r2SCAN run on Cs₃LiPb₄ (No. 31) finished: calculated minimum vertical gap between the valence and conduction bands = 0.96 eV
HSEsol run on CsLaBr₄ (No. 166) finished: calculated minimum vertical gap between the valence and conduction bands = 5.21 eV, ρ = 4.30 g/cm^3, energy relative to competing phases = 58 meV/atom
r2SCAN run on La2Mn2O3Se2 (I4/mmm) finished: calculated minimum vertical gap between the valence and conduction bands = 1.58 eV
HSE06 run on KGaGe (P63/mmc) finished: calculated minimum vertical gap between the valence and conduction bands = 1.03 eV
HSE06 run on PbAu₂F₈ (No. 87) finished: calculated minimum vertical gap between the valence and conduction bands = 4.01 eV, ρ = 6.20 g/cm^3, energy relative to competing phases = 38 meV/atom
HSE06 run on KTl₂AlF₆ (No. 225) finished: calculated minimum vertical gap between the valence and conduction bands = 5.89 eV, ρ = 5.81 g/cm^3, energy relative to competing phases = -4 meV/atom
HSE06 run on KAg2AsSe4 (I-42m) finished: calculated minimum vertical gap between the valence and conduction bands = 1.02 eV
HSE06 run on SrBeO₂ (No. 122) finished: calculated minimum vertical gap between the valence and conduction bands = 6.55 eV
HSE06 run on chalcopyrite CdSnAs₂ finished: calculated minimum vertical gap between the valence and conduction bands = 0.28 eV [measured: band gap 0.26 eV (chalcopyrite, 0 K)]
HSE06 run on Rb₂O₂ (No. 62) finished: calculated minimum vertical gap between the valence and conduction bands = 3.98 eV
HSE06 run on Fe5Se6 (C222) finished: calculated minimum vertical gap between the valence and conduction bands = 2.13 eV
r2SCANh run on Li5CuO3 (P2/m) finished: calculated minimum vertical gap between the valence and conduction bands = 3.15 eV, ρ = 2.78 g/cm^3, energy relative to competing phases = 75 meV/atom